Simulation summary

Within LAK on r2SCAN geometries, an In atom (with a share of the trapped electrons; neighbours O at 2.26, 2.41, 2.52 and 2.54 Å; nearest metal In at 3.18 Å; 2.66 Å from the defect) at interstitial H (charge -1; as a hydroxyl; nearest metals Zn at 2.6 Å, In at 2.7 Å, In at 2.7 Å, In at 2.7 Å and In at 2.9 Å) in InGaZnO₄ quenched into the amorphous state at 270 K ps⁻¹ (remark: such values missed their lab check, which had only other elements; a learned potential made the glass; it may ionize in a larger cell; metals trap two of the electrons, and in HSE06 such forms are almost never as stable as charge +1) is found to have a quadrupole coupling C_Q of ¹¹⁵In of -203 MHz and a field-gradient asymmetry η of 0.38.